Computed values

## ScPd7As2 [I4/mmm]
GGA-PBEsol results
volume: 15.9 A^3/atom

## ordered In0.25Ga0.5Al0.25Sb [P-42m], neutral point defect V_Al, 32-atom cell, from the pure elements
PET-OMAD-S (machine-learned potential) results
formation enthalpy: 1.93 eV

## (11-20)-oriented AcScTeO6 surface [P312], 8.0 Å film
GGA-PBEsol results
electron affinity: 4.49 eV

## (010)-oriented ScTi2N2 surface [Immm], 6.2 Å film
GGA-PBEsol results
WF: 3.19 eV

## W2Ir9Pd [P4/mmm], neutral point defect Ir_W, 48-atom cell
HSE06 results
density of states N(E) averaged over approximately EF ± 0.4 eV: 0.493 states/eV per atom

## Cs2FeNiC6N6 [Fm-3m]
PBEsol+U results
max. atomic spin moment ms: 1.817 μB

## 2H-SnS2, neutral point defect Sn_i, 27-atom cell
r²SCAN+rVV10 results
computed width of the largest electronic gap close to EF: 0.457 eV
computed electronic gap between occupied and empty levels: 0.000 eV
observed: undoped SnS2 (hexagonal, P-3m1): band gap = 2.3 eV

## NiSbO2 [C222_1], neutral point defect Ni_Sb, 32-atom cell, from the pure elements
GGA-PBEsol results
formation enthalpy: 1.66 eV

## ordered AgAl0.25In0.75Se2 [C2]
HSE06 results
E_f: -0.61 eV per atom

## SrCaCuGe2Si [Fmmm], point defect Na_Ca, 1 in 4
r²SCAN results
density of states N(E) averaged over approximately EF ± 0.4 eV: 0.244 states/eV per atom

## MnFeNi5Ga [Amm2]
rev-vdW-DF2 results
net magnetic moment μ: 0.88 Bohr magnetons per atom

## (110)-oriented Pd2AgSb surface [Fm-3m], 11.4 Å film
HSE06 results
computed band gap Eg: 0.00 eV

## TaMo [P4/nmm], (100) surface, 8.0 Å film
HSE06 results
computed band gap Eg: 0.00 eV

## (110)-oriented Ta3W5 surface [P4/mmm], 6.8 Å film
HISS results
computed band gap Eg: 0.00 eV

## HfSeTe [C2/m], neutral point defect Hf_i, 36-atom cell
r²SCAN+D3(BJ) results
max. displacement of host atoms: 0.143 Å

## ordered In0.5Ga0.5Se0.25Te0.75 [P3m1], neutral point defect Ga_In (site 2 of 2), 32-atom cell
HSE06+D3(BJ) results
computed width of the largest electronic gap close to EF: 0.473 eV
computed electronic gap between occupied and empty levels: 0.473 eV

## fcc Fe [Fm-3m], point defect Sb_Fe, 1 in 27
PBEsol+DMFT results
maximum long-time d-shell magnetic moment in the paramagnetic phase: 1.755 μB
largest instantaneous d-electron local moment: 2.397 μB

## Sr2Au4InSi3 [P-4m2]
WC results
density of states N(E) averaged over approximately EF ± 0.4 eV: 0.395 states/eV per atom

## Zr3S [Cmcm], point defect P_S, 1 in 6
HSEsol results
density of states N(E) averaged over approximately EF ± 0.4 eV: 0.457 states/eV per atom

## Ca2SiO4 [C2/c], (001) surface, 5.9 Å film
GGA-PBEsol results
surface energy: 0.68 J/m²

## (0001)-oriented MnFe3 surface [P6_3/mmc], 7.8 Å film
GGA-PBEsol results
remark: doubtful
net magnetic moment μ: 0.33 Bohr magnetons per atom

## Cs5Nb2S4Br9 [Immm], neutral Nb interstitial, 40-atom cell
HSE06 results
computed width of the largest electronic gap close to EF: 1.200 eV
computed electronic gap between occupied and empty levels: 1.200 eV
net μ_spin per cell: 1 μB
max. atomic spin moment ms: 0.341 μB

## Ta2VCr [P4/mmm]
GGA-PBEsol results
bulk modulus: 218 GPa

## Ir3Pt [P4/mmm], (110) surface, 3.8 Å film
r²SCAN results
WF: 5.84 eV